DFT results

With r²SCAN, we obtain for GaAlP₂ (P4̄m2) (remark: signs depend on the cell's orientation) a second harmonic generation (SHG) coefficient d31 of -28.3 pm/V.
With r²SCAN, we obtain for low-cristobalite aluminium phosphate a centre of the most intense infrared absorption band of 1111 cm⁻¹, an absolute infrared intensity of the most intense band of 1046 km/mol, a total IR intensity of 4412 km/mol and an ω_LO,max of 1259 cm⁻¹.